Calculations on SrCdF₄ (space group No. 166) (external pressure of 4 GPa) with GGA-PBEsol yield a low-frequency dielectric constant of 7.2. Calculations on α-BeCl₂ with PBE+D3 yield a low-frequency dielectric constant of 3.5. With GGA-PBE, we obtain for β-Si₃N₄ a low-frequency dielectric constant of 8.2. In the lab, Si3N4 (P63/m) shows a static permittivity of 7.9 (β, ceramic, 298 K). With GGA-PBEsol, we obtain for GeSiO₄ (space group No. 18) (biaxial ε∥ = +1.2%, (100) plane) a low-frequency dielectric constant of 13.0. With GGA-PBEsol, we obtain for InAlP₂ (space group No. 160) (constrained to the GaAlP₂ lattice) a low-frequency dielectric constant of 11.1. Calculations on La₂O₃ (space group No. 191) (biaxial ε∥ = -1%, (0001) plane) with GGA-PBEsol yield a low-frequency dielectric constant of 18.6. When La2O3 (phase not stated) is measured, the static permittivity is 30 (gate dielectric material). Calculations on Al₃As₂Sb (space group No. 119) (biaxial ε∥ = -2%, (001) plane) with GGA-PBE (remark: doubtful) yield a low-frequency dielectric constant of 12.4. With GGA-PBEsol, we obtain for KTaO₃ (space group No. 221) (remark: doubtful) a low-frequency dielectric constant of 265.1. Measurements on it find a static permittivity of 243 (cubic).